According to r2SCAN, V8Ga in R-3, rhombohedral has a bulk modulus B of 154 GPa. At the r2SCAN+rVV10 level, SrH2Cl4 in Fdd2 shows a modulus of elasticity in shear of 4 GPa and a tensile modulus of 11 GPa. According to r2SCAN, Hf4NiGa in P4/mcc, tetragonal has an average volume per atom of 18.7 A^3/atom. According to the RPA on the spins' coupling (on r2SCAN+U's orbitals), VO(OH)2 in C2/c (remark: too small to rank the orders) has a RPA energy gain of ferromagnetic over antiparallel alignment of -2 meV per magnetic atom. At the r2SCAN+rVV10 level, NaBS2 in R-3c shows a calculated density of 2.04 g/cc and an E_coh per atom of 4.30 eV per atom. According to r2SCAN, TaMn2Al5 in I4/mmm, tetragonal has a net magnetic moment μ of 0.63 Bohr magnetons per atom. According to r2SCAN+U, Mn2FeTaO6 in R3 has a modulus of elasticity in shear of 64 GPa and a tensile modulus of 171 GPa. According to r2SCAN+rVV10, the (100) surface of POBr2F in Pnma has an ionisation energy of 7.50 eV.